crystal; space group; method; colour CIELAB (L*); colour CIELAB (a*); colour CIELAB (b*); colour CIELAB (C*)
Ba2MgSn; Fm-3m, no. 225; r2SCAN; 83; -9; 1; 9
HfTaSe4; C2/m; r2SCAN+rVV10; 68; 1; 12; 12
MgCo3Al2; P4/mmm; r2SCAN; 78; -2; 5; 5
D1a MoNi4; -; r2SCAN; 86; -1; 0.00; 1
SrRh6Si4; P-6m2, no. 187; r2SCAN; 79; -2; 5; 6
LiZr5P6; C2/m, no. 12; r2SCAN; 68; 1; -2; 2
Fe5Ir; Cmmm, no. 65; r2SCAN; 79; 1; 3; 4
Hf3Zr3RhBi2; P-62m; r2SCAN; 78; -1; 7; 7
cementite-type Pd3P; -; r2SCAN; 78; 1; 8; 8
Y3MgRhIr2Zn2; Amm2, no. 38; r2SCAN; 79; 1; -2; 2
Pd2PtGa; P4/mmm, no. 123; r2SCAN; 84; -2; 3; 4
Pd4CuAg3; I4/mmm, no. 139; r2SCAN; 81; 1; 7; 7